Calculations on Ti substituting for Sc at the coincidence interface of Al3Sc(111) with Ti(0001) (most stable site, one solute atom per 0.87 nm², matched at 1:4 surface cells, rotated by 0°, Ti strained by -1.6% and -1.6%) with r²SCAN (remark: an idealized interface, with no sites tried inside the Ti) yield a shortest Ti–Al interatomic distance involving the solute of 2.78 Å, a shortest Ti-Ti distance from the solute of 2.99 Å, a magnetic moment of the Ti solute (Hirshfeld) of 0.00 Bohr magnetons and a Voronoi cell volume of the Ti solute of 16.7 Å^3.